{"formula": "tetragonal Rh-Ni-Al compound RhNiAl2(110)", "sg": "P4/mmm, no. 123", "case": "thickness t = 10.4 Å", "xc": "optB88-vdW", "remark": "doubtful: it includes the strain energy of another functional's geometry", "specific surface energy [J m⁻²]": 1.75}
{"formula": "hexagonal tantalum nitride TaN(10-10)", "sg": "P63/mmc, no. 194", "case": "thickness t = 10.1 Å", "xc": "DFT (r2SCAN)", "remark": "doubtful: it includes the strain energy of another functional's geometry", "specific surface energy [J m⁻²]": 1.84}
{"formula": "tetragonal Ga2AlAs2Sb(100)", "sg": "I-4m2, no. 119", "case": "thickness t = 4.2 Å", "xc": "PET-OMat-S+D3(BJ) (machine-learned potential)", "specific surface energy [J m⁻²]": 0.67}
{"formula": "rhombohedral Pb4SnSeTe4(11-20)", "sg": "R3m, no. 160", "case": "thickness t = 9.1 Å", "xc": "DFT-LDA", "remark": "doubtful: it includes the strain energy of another functional's geometry", "specific surface energy [J m⁻²]": 0.38}
{"formula": "tetragonal CrB(110)", "case": "thickness t = 5.1 Å", "xc": "DFT (PBEsol)", "remark": "doubtful", "specific surface energy [J m⁻²]": 3.37}
{"formula": "rutile TiO2", "sg": "P42/mnm", "case": "(001) surface, 5.8 Å film", "xc": "DFT (r2SCAN)", "specific surface energy [J m⁻²]": 1.20, "measured": "TiO2 (rutile, P42/mnm): mean surface energy = 2.2 J/m² (calorimetry)"}
{"formula": "B2 CoFe(110)", "sg": "Pm-3m, no. 221", "case": "thickness t = 6.0 Å", "xc": "SevenNet-0 (machine-learned potential)", "specific surface energy [J m⁻²]": 2.10}
{"formula": "PtPdSi2", "sg": "Pmc21", "case": "(110) surface, 9.2 Å film", "xc": "DFT (PBE)", "specific surface energy [J m⁻²]": 1.06}